Compound & Space group & Method & Bulk modulus [GPa] \\
\hline
GaAlNP & Pmn21 & DFT-PBEsol & 114 \\